amorphous Si3N4 with 4.3×10¹⁴ cm⁻² NH2 and 4.3×10¹⁴ cm⁻² NH, reaction triazole → C2H2N3* + H* (by N-H scission, opening one of the surface's Si-N bonds; triazole = 1,2,4-triazole), 1.16 nm² surface unit cell, gas-phase pressure of 10 Pa by transition-state theory on rev-vdW-DF2//r2SCAN+rVV10 (remark: this method missed its lab check on sticking probabilities; a lower path may exist; an unconfirmed saddle; its edge-sharing tetrahedra may be unusually reactive; one patch of a glass that a learned potential made; the slab has a lower form; with estimated vibrations) → activation energy of the reaction from the adsorbed state, from the local Arrhenius slope at 250 °C 0.86 eV, log10 of the rate constant from the adsorbed state in s⁻¹ at 250 °C 4.1, decadic logarithm of the reverse reaction rate constant, k in s⁻¹, at 250 °C 6.3, log10 of the forward turnover frequency in s⁻¹ at 250 °C, neglecting the reverse reaction 0.2
amorphous SiO2 surface with an OH density of 4.1 nm⁻², reaction O-H* + MoCl5 → O-MoCl4* + HCl at a full inhibitor layer of (3-aminopropyl)triethoxysilane (bound by APTES + H* → SiC7H18NO2* + C2H6O; 1.4 per nm²), less one molecule per cell,, 1.45 nm² surface unit cell, gas-phase pressure of 10 Pa by transition-state theory on optB88-vdW//r2SCAN+rVV10 (remark: not checked against measurements; an unconfirmed saddle; one patch of a glass that a learned potential made; the slab has a lower form; with estimated vibrations) → activation energy of the reaction from the adsorbed state, from the local Arrhenius slope at 400 °C 1.05 eV, log10 of the rate constant from the adsorbed state in s⁻¹ at 400 °C 5.3, decadic logarithm of the reverse reaction rate constant, k in s⁻¹, at 400 °C 8.9, log10 of the reaction probability per impingement at T = 400 °C -1.2